GdSiO (R-3m, no. 166) by r2SCAN → in-plane (ab) electron effective mass 0.46 m_e, conduction-band effective mass along c 1.6 m_e
LuICl2 (C2/m, no. 12) by r2SCAN+rVV10 → effective mass of electrons at an angle of 2° to [101] 0.66 m_e, electron effective mass along the b axis 0.69 m_e, effective mass of electrons at an angle of 3° to [10−1] 2.1 m_e
Nb2S9 (P-1, no. 2) by r2SCAN+rVV10 → conduction-band effective mass at 10° from the a axis 1.1 m_e, electron effective mass in a direction tilted 11 degrees from the c axis 2.6 m_e, electron effective mass at 8° from the normal to the ac plane 5.3 m_e
C6H11Cl2N3O10 (P-1, no. 2) by r2SCAN+rVV10 → effective electron mass along a direction 2° from [010] 6.7 m_e
beta-krypton difluoride (P42/mnm, no. 136) by r2SCAN+rVV10 → in-plane (ab) electron effective mass 0.85 m_e, conduction-band effective mass along c 12 m_e
Na3HfF7 (Cm) by r2SCAN → conduction-band effective mass at 14° from the a axis 0.62 m_e, electron effective mass along the b axis 0.64 m_e, conduction-band effective mass at 14° from the normal to the (001) plane 0.65 m_e
C6H7CdI2NO (P-1, no. 2) by r2SCAN+rVV10 → effective mass of electrons at an angle of 15° to [1−1−1] 2.7 m_e, electron effective mass m* along a direction tilted 22° from the reciprocal axis a* 3.1 m_e, effective mass of electrons at an angle of 8° to [01−1] 13 m_e
BaCu2GeS4 (I-42m, no. 121) by r2SCAN → in-plane (ab) electron effective mass 0.41 m_e, conduction-band effective mass along c 0.48 m_e